Calculated properties

Crystal & System & Method & Work function [eV] & expt. \\
\hline
dhcp palladium(0001) slab & t_film = 6.8 Å & optB88-vdW & 5.51 & Pd (Fm-3m): work function 4.98 eV (average value) \\